{"formula": "hexagonal elpasolite Cs2NaAlF6", "sg": "R-3m", "xc": "PBEsol, Reuss's bound at 300 K", "Reuss bulk modulus at 300 K by PBEsol [GPa]": 32}